Calculations on boron substituting for zinc at the 180-degree domain wall on (21-30) in wurtzite ZnO (IDB* wall with one kink per 2.5 unit cells, moving by kink propagation, q = +1, wall area per defect 89 Å²) with PBEsol on r2SCAN+rVV10 geometries (remark: not checked against measurements; uncorrected for its images' field, which can attract the wall) yield an easier-direction activation barrier for a domain-wall step across the defect of 0.524 eV, a migration barrier for the domain-wall step through the defect, harder direction of 0.534 eV, an overall activation energy for the domain wall to cross the defect, easier direction of 0.677 eV and an overall barrier to wall passage through the defect, higher-barrier direction of 0.678 eV.

With r2SCAN+rVV10, we obtain for indium substituting for zinc at the 180-degree domain wall on (21-30) in wurtzite ZnO (IDB* wall with one kink per 2.5 unit cells, moving by kink propagation, q = +1, wall area per defect 89 Å²) (remark: not checked against measurements; uncorrected for its images' field, which can attract the wall) an easier-direction activation barrier for a domain-wall step across the defect of 0.236 eV, a migration barrier for the domain-wall step through the defect, harder direction of 0.237 eV, an overall activation energy for the domain wall to cross the defect, easier direction of 0.525 eV and an overall barrier to wall passage through the defect, higher-barrier direction of 0.530 eV.

With r2SCAN+rVV10, we obtain for Zr in place of Hf at the 180° domain wall on (110) in polar orthorhombic (Pca21) HfO2 (with the tetragonal pattern reversed and the polar layers in register, charge 0, defect at (0, 0, 0) of the non-polar parent's cell, one defect per 73 Å² of wall, wall moving with oxygen crossing the cation plane) (remark: not checked against measurements; depends on the cell's width) an easier-direction activation barrier for a domain-wall step across the defect of 0.241 eV, a migration barrier for the domain-wall step through the defect, harder direction of 0.244 eV, an overall activation energy for the domain wall to cross the defect, easier direction of 0.267 eV, an overall barrier to wall passage through the defect, higher-barrier direction of 0.268 eV and a clean-wall barrier for an equal wall area of 0.264 eV.

Calculations on lanthanum substituted on the hafnium site at the 180° domain wall on (010) in ferroelectric Pca2_1 HfO2 (with the tetragonal pattern reversed and the polar layers in register, which is locally Pbca, at -2% biaxial strain across the polar axis, charge -1, defect at (0, 0, 0) of the non-polar parent's cell, one defect per 52 Å² of wall, wall moving with oxygen crossing the cation plane) with HSE06 on r2SCAN+rVV10 geometries (remark: not checked against measurements; uncorrected for its images' field, which can attract the wall) yield an easier-direction activation barrier for a domain-wall step across the defect of 0.853 eV, a migration barrier for the domain-wall step through the defect, harder direction of 0.949 eV, an overall activation energy for the domain wall to cross the defect, easier direction of 0.990 eV and an overall barrier to wall passage through the defect, higher-barrier direction of 1.054 eV.

With HSE06 on r2SCAN+rVV10 geometries, we obtain for cerium substituting for zinc at the 180-degree domain wall on (21-30) in wurtzite ZnO (IDB* wall with one kink per 2.5 unit cells, moving by kink propagation, q = +2, wall area per defect 89 Å²) (remark: not checked against measurements; uncorrected for its images' field, which can attract the wall) an easier-direction activation barrier for a domain-wall step across the defect of 0.056 eV, a migration barrier for the domain-wall step through the defect, harder direction of 0.060 eV, an overall activation energy for the domain wall to cross the defect, easier direction of 0.726 eV and an overall barrier to wall passage through the defect, higher-barrier direction of 0.755 eV.

With LDA on r2SCAN+rVV10 geometries, we obtain for F substituting for O at the 180° domain wall on (100) in tetragonal BaTiO3 (a and b fixed to the SrTiO3 lattice, q = +1, defect site (0.5, 0.5, 0) in the paraelectric reference cell, 65 Å² of wall per defect, wall kept planar as it moves) (remark: not checked against measurements; the defect partly reverses its neighbours; uncorrected for its images' field, which can attract the wall; may not be converged with the cell's length) an easier-direction activation barrier for a domain-wall step across the defect of 0.186 eV, a migration barrier for the domain-wall step through the defect, harder direction of 0.187 eV, an overall activation energy for the domain wall to cross the defect, easier direction of 0.412 eV and an overall barrier to wall passage through the defect, higher-barrier direction of 0.412 eV.

With r2SCAN+rVV10, we obtain for silicon substituted on the hafnium site at the 180° domain wall on (010) in ferroelectric Pca2_1 Hf0.5Zr0.5O2 (with the tetragonal pattern reversed and the polar layers in register, which is locally Pbca, cations ordered in planes that alternate along c, at +1% biaxial strain across the polar axis, charge 0, defect at (0, 0, 0) of the non-polar parent's cell, one defect per 53 Å² of wall, wall moving with oxygen crossing the cation plane) (remark: not checked against measurements; a lower path may be missing) an easier-direction activation barrier for a domain-wall step across the defect of 0.703 eV, a migration barrier for the domain-wall step through the defect, harder direction of 1.048 eV, an overall activation energy for the domain wall to cross the defect, easier direction of 1.401 eV and an overall barrier to wall passage through the defect, higher-barrier direction of 1.401 eV.

Calculations on Hf in place of Zr at the 180° domain wall on (010) in polar orthorhombic (Pca21) Hf0.5Zr0.5O2 (with the tetragonal pattern kept and the polar layers in register, cations ordered in planes that alternate along c, charge 0, defect at (0.5, 0, 0.5) of the non-polar parent's cell, one defect per 53 Å² of wall, wall moving with oxygen staying in its cation tetrahedron) with LDA on r2SCAN+rVV10 geometries (remark: not checked against measurements; may be far too low, as this method favours a form midway through the step) yield an easier-direction activation barrier for a domain-wall step across the defect of 0.105 eV, a migration barrier for the domain-wall step through the defect, harder direction of 0.138 eV and a clean-wall barrier for an equal wall area of 0.080 eV.